Calculated properties

compound, space group, system, theory, remark, surface energy γ [J m-2]
Ga3Ni2Ca2(100), C2/m, 13.4 Å thin film, PBEsol, -, 1.1
tetragonal IrV(101), -, 17.4 Å thin film, r2SCAN+D3(BJ)-ATM, doubtful: it includes the strain energy of another functional's geometry, 2.5
Pd3Ge, Pnma, "(010) surface, 11.6 Å film", r²SCAN, -, 1.6
tetragonal yttrium niobate(001), I4_1/a, 5.4 Å thin film, r²SCAN, -, 1.0
L12 Fe3Ni, Pm-3m, "(111) surface, 6.0 Å film", EAM (force field), -, 1.4
K2CdSnS4, I-42m, "(001) surface, 13.4 Å film", r2SCAN+D3(BJ), -, 1.0
CaScSe2, R-3m, "(10-10) surface, 4.5 Å film", MACE-MPA-0 (machine-learned potential), -, 0.7
Ta3Nb5, P4/mmm, "(110) surface, 9.3 Å film", MACE-MPA-0 (machine-learned potential), -, 2.1